First-principles data

[GGA-PBEsol] RbY2InS4 (P-6m2), -1% biaxial strain in the (11-20) plane: energy relative to the unstrained cell = 1.516 meV/atom, mean in-plane stress, positive in tension = -0.961 GPa
[SCAN+rVV10] AlNbO4 (I-4m2), initially I-4m2: energy of formation = -3.1 eV/atom
[GGA-PBEsol] ordered AgScS1.5Se0.5 (C2): volume = 24 Å³/atom
[vdW-DF-cx] WNbGeSi3 (P4/mmm): energy of formation = -0.4 eV/atom
[MS1] In6PAs4Sb (P3m1): calculated band gap = 0.0 eV
[r²SCAN] ordered Cs0.5Rb0.5BrF (I4mm), P = 4 GPa: change in volume = -12.82 %
[HSE] Gd3YIr6Ga2 (R3m): volume = 18 Å³/atom
[M05-2X] CsMg2Cd2Bi3 (P4mm): calculated band gap = 2.8 eV
[HSE] ordered Mg0.75Zn0.25O (P3m1), biaxial ε∥ = -0.75%, (0001) plane: calculated smallest direct gap = 3.860 eV
[vdW-DF3-opt1] Mg5Cu (P-62m): energy of formation = 0.0 eV/atom
[GFN1-xTB (tight binding)] In3P2As (P6_3mc): elastic constant C44 = 16.60 GPa, Poisson's ratio (Hill average) = 0.348, Vickers hardness (empirical estimate) = 3.208 GPa, longitudinal speed of sound in a polycrystal = 4.302 km/s, transverse speed of sound in a polycrystal = 2.078 km/s, elastic Debye temperature = 231.6 K
[LDA] Ta3Ga2 (P4/mbm): energy of formation = -0.3 eV/atom
[LDA (VWN)] BaPbF4 (P4/mmm): calculated band gap = 3.8 eV
[HSE] Pb7S2Se2Te3 (R-3m): calculated smallest direct gap = 0.955 eV
[r2SCAN+rVV10] Ag8Ga (I4/mmm): energy of formation = 0.0 eV/atom
[GGA-PBEsol] Ag2ScBO4 (I-4) (remark: doubtful): hole mass (harmonic mean over directions) = 1.896 m_e